Calculations on Cs₂Co₃S₄ [Ibam] with r2SCAN yield a magnetic moment of 0.00 μB/atom.
With r2SCAN, we obtain for DyRhGe [Pnma] (remark: 4f moments left out) a magnetic moment of 0.00 μB/atom.
With r2SCAN, we obtain for Ag8Hg4CoGe3O16 [C2] a magnetic moment of 0.00 μB/atom.
Calculations on Ca4AuCd3 [Pmm2] with r2SCAN yield a magnetic moment of 0.00 μB/atom.
With PBEsol, we obtain for Hf₂Cr₂C₃ [C2/m] a magnetic moment of 0.00 μB/atom.
Calculations on ScFeSi [Pnma] with r2SCAN+rVV10 yield a magnetic moment of 0.00 μB/atom.
Calculations on Cu₂ZnSiSeS₃ [Cm] with r2SCAN+rVV10 yield a magnetic moment of 0.00 μB/atom.
With r2SCAN, we obtain for half-Heusler LiInSn a magnetic moment of 0.00 μB/atom.
Calculations on AlPO₄ [Pnma] with r2SCAN+U yield a magnetic moment of 0.00 μB/atom.
Calculations on Sc7Hg2Te2 [Imm2] with r2SCAN+rVV10 (remark: the magnetic order is undecided) yield a magnetic moment of 0.18 μB/atom.
Calculations on Ta₁₀Al₆B [P3̄1m] with r2SCAN yield a magnetic moment of 0.00 μB/atom.
Calculations on Ti₅Bi [P2₁/m] with r2SCAN+rVV10 (remark: the magnetic order is undecided) yield a magnetic moment of 0.27 μB/atom.
With r2SCAN, we obtain for LaPt5Ge2 [I4/mmm] a magnetic moment of 0.00 μB/atom.
With r2SCAN, we obtain for Sr₂Au₆Si₃ [R3̄c] a magnetic moment of 0.00 μB/atom.
Calculations on scheelite-type BaMoO4 [I41/a] with r2SCAN yield a magnetic moment of 0.00 μB/atom.
Calculations on SiTe [R3m] with optB86b-vdW yield a magnetic moment of 0.00 μB/atom.